With optB88-vdW//rev-vdW-DF2, we obtain for the reaction Ru(CH3)Cp(CO)2* → RuCp(CO)2* + CH3* on Ru(0001) precovered with 10.1 O per nm² (lateral cell area: 1.59 nm²) (remark: the same calculation in rev-vdW-DF2 missed its lab check on clean surfaces' barriers; it binds differently on the clean surface) an energy of the transition state less that on the clean surface, both relative to the gas of 1.89 eV.
Calculations on Mo((CH₃)₃CN)2(N(CH₃)₂)2* dissociating to Mo((CH₃)₃CN)(N(CH₃)₂)2* + (CH₃)₃CN* on Mo(110) with θ(Zn) = 14.3 nm⁻² (lateral cell area: 1.75 nm²) with rev-vdW-DF2 (remark: this method missed its lab check on clean surfaces' barriers; it binds differently on the clean surface) yield an energy of the transition state less that on the clean surface, both relative to the gas of 5.14 eV.
With rev-vdW-DF2, we obtain for the surface reaction (CH₃)₃CNH₂(ads) → CH₃C(CH₂)(CH₃)NH₂(ads) + H(ads) on Ir(111) precovered with 1.9 ethylcyclopentadienyl groups per nm² (lateral cell area: 1.61 nm²) (remark: this method missed its lab check on clean surfaces' barriers; the clean surface's cell may differ in width) an energy of the transition state less that on the clean surface, both relative to the gas of 0.54 eV.
With optB88-vdW//rev-vdW-DF2, we obtain for the dissociative step Si₂Cl₆* → 2 SiCl₃* on the Si-terminated NbSi₂(101̄2) slab precovered to 16.9 Nb nm⁻² (lateral cell area: 1.53 nm²) (remark: the same calculation in rev-vdW-DF2 missed its lab check on clean surfaces' barriers; the surface itself rearranges; the layer rearranges into a lower form than its reference; the layer is metastable; the clean surface's value is doubtful; only an estimate, as no saddle converged; a reactant or product has no intact minimum) an energy of the transition state less that on the clean surface, both relative to the gas of -1.83 eV.
Calculations on the reaction SiH2Cl2* → SiH2Cl* + Cl* on Si-terminated C54-TiSi2(111) precovered with 15.4 F per nm² (1.36 nm² cell) with optB88-vdW//rev-vdW-DF2 (remark: the same calculation in rev-vdW-DF2 missed its lab check on clean surfaces' barriers; the layer has a lower arrangement that the search missed; the surface itself rearranges; counts from the reactant's rearranged layer; may include a further rebuilding of the surface; it binds differently on the clean surface; the clean surface's value is doubtful) yield an energy of the transition state less that on the clean surface, both relative to the gas of 1.41 eV.
With RPBE//rev-vdW-DF2, we obtain for CH₃CH₂OH* → CH₂CH₂OH* + H* on acac-precovered Rh(111) (1.9 acac/nm²) (1.57 nm² cell, acac: acetylacetonate) (remark: the clean surface's cell may differ in width) an energy of the transition state less that on the clean surface, both relative to the gas of 0.33 eV.
With optB88-vdW//rev-vdW-DF2, we obtain for the reaction SiH2I2* → SiHI2* + H* on Si-terminated MnP-type RhSi(011) (axes b < a < c) precovered with 10.1 F per nm² (1.58 nm² cell) (remark: the same calculation in rev-vdW-DF2 missed its lab check on clean surfaces' barriers; the layer has a lower arrangement that the search missed; the barrier may be too high, as the path starts above the reactants' lowest state; the surface itself rearranges; counts from the reactant's rearranged layer; the top may be too high, as its layer is in a higher form than the reactant's; may include a further rebuilding of the surface; the clean surface's value is doubtful) an energy of the transition state less that on the clean surface, both relative to the gas of 1.40 eV.
With rev-vdW-DF2, we obtain for the reaction NiCp(NO)* → Ni(Cp)* + NO* on Ni-terminated δ-Ni2Si(100) (axes b < a < c) precovered with 5.7 CH3 per nm² (1.05 nm² cell) (remark: this method missed its lab check on clean surfaces' barriers; the layer rearranges into a higher form than its reference, and a lower one may exist; DFT didn't follow the whole path; it binds differently on the clean surface) an energy of the transition state less that on the clean surface, both relative to the gas of 1.68 eV.